Q: What does r2SCAN meta-GGA give for Ac2MnScS6 (#14)?
A: The E_f is -2.06 eV atom⁻¹.

Task: estimate the r2SCAN meta-GGA result for Ba4AgBi (#15).
Answer: E_f -0.52 eV atom⁻¹

Q: What does r2SCAN meta-GGA give for Tl3Y(BO3)2 (#164)?
A: The E_f is -2.21 eV atom⁻¹.

Q: What does r2SCAN meta-GGA give for CaScBO4 (#11)?
A: The E_f is -3.27 eV atom⁻¹.

Task: estimate the r2SCAN+U result for orthorhombic CrVO4 (#63).
Answer: E_f -2.37 eV atom⁻¹

Task: estimate the r2SCAN meta-GGA result for CrRhPt (#107).
Answer: E_f -0.28 eV atom⁻¹

Q: What does r2SCAN meta-GGA give for KVTeO5 (#14)?
A: The E_f is -2.00 eV atom⁻¹.

Q: What does r2SCAN meta-GGA give for Zr3P2 (Pnma)?
A: The E_f is -1.39 eV atom⁻¹.

Q: What does r2SCAN meta-GGA give for TiNiCu (I4mm)?
A: The E_f is -0.31 eV atom⁻¹.

Task: estimate the r2SCAN meta-GGA result for Ti11Rh4Pd9 (#65).
Answer: E_f -0.63 eV atom⁻¹

Task: estimate the r2SCAN+U result for CaCu3Ga2Ru2O12 (#12).
Answer: E_f -1.57 eV atom⁻¹

Q: What does r2SCAN+rVV10 give for RbCeSnSe3 (#11)?
A: The E_f is -1.46 eV atom⁻¹.

Task: estimate the r2SCAN+U+rVV10 result for MnO2 (#166).
Answer: E_f -1.76 eV atom⁻¹
As measured, MnO2 (pyrolusite, P42/mnm) has a formation enthalpy of -520.03 kJ/mol (298 K).

Task: estimate the r2SCAN+rVV10 result for TlCuZrTe2Se (#63).
Answer: E_f -0.80 eV atom⁻¹

Q: What does r2SCAN+rVV10 give for EuLuAgTe3 (#63)?
A: The E_f is -1.32 eV atom⁻¹.

Task: estimate the r2SCAN meta-GGA result for Pd15AuBi4 (#123).
Answer: E_f -0.21 eV atom⁻¹

Task: estimate the r2SCAN+U+rVV10 result for TlCuCoCl5 (P1).
Answer: E_f -0.92 eV atom⁻¹

Task: estimate the r2SCAN+rVV10 result for RbTmGeTe3 (#11).
Answer: E_f -1.08 eV atom⁻¹

Task: estimate the r2SCAN meta-GGA result for Sr2Zn2Ge (C2/m).
Answer: E_f -0.43 eV atom⁻¹

Q: What does r2SCAN meta-GGA give for Ca2Pt5Si3 (#72)?
A: The E_f is -1.01 eV atom⁻¹.

Task: estimate the r2SCAN meta-GGA result for KCuPO4 (#4).
Answer: E_f -2.00 eV atom⁻¹

Task: estimate the r2SCAN+rVV10 result for Sr3SnN (P-1).
Answer: E_f -0.74 eV atom⁻¹

Task: estimate the r2SCAN+rVV10 result for K4CdCl6 (#167).
Answer: E_f -2.08 eV atom⁻¹

Q: What does r2SCAN meta-GGA give for La4Ag2S (#12)?
A: The E_f is -0.81 eV atom⁻¹.